Simulation summary

MgBeSe₂ in Cm, #8, neutral missing Se atom (next to 2 Be), 48-atom cell, from the pure elements | r2SCAN+D4 (remark: doubtful: it includes the strain energy of another functional's geometry) | formation energy E_f 4.5 eV
orthorhombic La₂CoO₄, neutral missing O atom (6-fold site), 28-atom cell, from the pure elements | PBEsol | formation energy E_f 3.7 eV
Pt₃Cu₂Al₁₀ in I4/mmm, #139, neutral H interstitial defect, 30-atom cell, from the pure elements | PBEsol | formation energy E_f 0.4 eV
Cd₅Zn₂Te₇ in R3m, #160, neutral Te self-interstitial, 42-atom cell, from the pure elements | r2SCAN+SOC (remark: doubtful: it includes the strain energy of another functional's geometry) | formation energy E_f 1.6 eV
Sc₄PdGa₃ in Pmm2, #25, neutral Sc on the Ga site (site 2 of 3), 32-atom cell, from the pure elements | LDA (remark: doubtful: it includes the strain energy of another functional's geometry) | formation energy E_f 1.5 eV
Mg₁₅Sb in P6̄m2, #187, neutral Ar interstitial defect, 48-atom cell, Sb-rich | r2SCAN+SOC (remark: doubtful: it includes the strain energy of another functional's geometry) | formation energy E_f 4.6 eV
InGa₆P₃As₄ in R3m, #160, neutral missing Ga atom (site 3 of 6), 42-atom cell, from the pure elements | LDA (remark: doubtful: it includes the strain energy of another functional's geometry) | formation energy E_f 3.4 eV
Hf₂CSe MAX phase, neutral missing Hf atom, 32-atom cell, from the pure elements | AM05 (remark: doubtful: it includes the strain energy of another functional's geometry) | formation energy E_f 4.3 eV
Ti6PtSn in Pm-3, neutral Pt vacancy, 32-atom cell, from the pure elements | PBEsol | formation energy E_f 5.5 eV
MoCu₃Se₄ in P4̄3m, #215, neutral missing Se atom, 32-atom cell, from the pure elements | PBEsol | formation energy E_f 2.8 eV
In₄ClI₃ in Cmmm, #65, neutral missing In atom (next to 2 Cl and 4 I), 32-atom cell, from the pure elements | AM05 (remark: doubtful: it includes the strain energy of another functional's geometry) | formation energy E_f 0.5 eV
Rh₂NiInB in P4/mmm, #123, neutral missing In atom, 30-atom cell, from the pure elements | r2SCAN+rVV10 | formation energy E_f 4.1 eV
Rh₃Bi₂S₂ in R3̄m, #166, neutral missing Rh atom, 28-atom cell, from the pure elements | HSE06 (remark: doubtful: it includes the strain energy of another functional's geometry) | formation energy E_f 0.5 eV
Hf3Co2Ni4Si6 in C2/m, neutral Si vacancy (site 1 of 3), 45-atom cell, from the pure elements | SevenNet-0 (machine-learned potential) | formation energy E_f 2.3 eV
TaMo₄ in I4/mmm, #139, neutral O interstitial defect, 25-atom cell, Ta-rich | SOGGA (remark: doubtful: it includes the strain energy of another functional's geometry) | formation energy E_f -1.0 eV
Cd₂Hg₂SSe₃ in P3m1, #156, neutral missing Se atom (site 2 of 3), 32-atom cell, from the pure elements | r2SCAN+SOC (remark: doubtful: it includes the strain energy of another functional's geometry) | formation energy E_f 2.0 eV
TiTa2VSi8 in C2, neutral Si vacancy (next to 4 Si, 2 Ta and 2 V), 36-atom cell, from the pure elements | PBEsol | formation energy E_f 0.2 eV
Hf₅In₃ in P6₃/mcm, #193, neutral Hf self-interstitial, 32-atom cell, In-rich | PET-OMat-S (machine-learned potential) | formation energy E_f 2.1 eV
Hf3Mo2Pd in Cmmm, neutral Hf vacancy (14-fold site), 24-atom cell, from the pure elements | MACE-MPA-0 (machine-learned potential) | formation energy E_f 3.9 eV
AgZn7Ga4 in P-3m1, neutral Ga vacancy (site 2 of 2), 48-atom cell, from the pure elements | PET-MAD-S 1.6 (machine-learned potential) (remark: doubtful: it relaxed to a cell whose proportions differ from the given one's by over 8%) | formation energy E_f 0.2 eV
Hf2STe3 in C2/m, neutral Hf vacancy (8-fold site), 36-atom cell, from the pure elements | HSE06+D3(BJ) (remark: doubtful: it includes the strain energy of another functional's geometry) | formation energy E_f 6.0 eV
LaOH in F4̄3m, #216, neutral Li interstitial defect, 24-atom cell, from the pure elements | TM | formation energy E_f 1.3 eV
NbOBrI₂ in C2, #5, neutral missing I atom (site 1 of 2), 30-atom cell, from the pure elements | HSE06+D3(BJ) (remark: doubtful: it includes the strain energy of another functional's geometry) | formation energy E_f 2.0 eV
stillwellite-type PbBPO₅, neutral H interstitial defect, 24-atom cell, from the pure elements | PBEsol | formation energy E_f 2.4 eV
LaAg₂O₄ in I4₁/a, #88, neutral missing La atom, 28-atom cell, from the pure elements | HSE06 (remark: doubtful: it includes the strain energy of another functional's geometry) | formation energy E_f 10.5 eV
Ga₂Al₂N₃As in Cm, #8, neutral missing Ga atom (site 4 of 4), 32-atom cell, from the pure elements | HSE06 (remark: doubtful: it includes the strain energy of another functional's geometry) | formation energy E_f -0.1 eV
TiHf₂NbO₈ in P1, #1, neutral missing O atom (site 3 of 4), 36-atom cell, from the pure elements | HSE06 (remark: doubtful: it includes the strain energy of another functional's geometry) | formation energy E_f 5.9 eV
SiBi₃O₇ in P6₃, #173, neutral missing O atom (3-fold site), 44-atom cell, from the pure elements | PBEsol | formation energy E_f -0.1 eV
Sr₂MgIr₃Sb₄ in P4̄m2, #115, neutral Sb on the Ir site (4-fold site), 30-atom cell, from the pure elements | PBEsol | formation energy E_f 0.0 eV
Ca₃Ir₂Si₄ in C2/m, #12, neutral Ir on the Ca site (15-fold site), 27-atom cell, from the pure elements | LDA (remark: doubtful: it includes the strain energy of another functional's geometry) | formation energy E_f 2.8 eV
SrIr₂In₂ in P4/nmm, #129, neutral In on the Ir site (4-fold site), 30-atom cell, from the pure elements | HSE06 (remark: doubtful: it includes the strain energy of another functional's geometry) | formation energy E_f 0.2 eV
Sc₂InN in Cmcm, #63, neutral missing Sc atom (4-fold site), 32-atom cell, from the pure elements | PET-OMat-S (machine-learned potential) | formation energy E_f 3.2 eV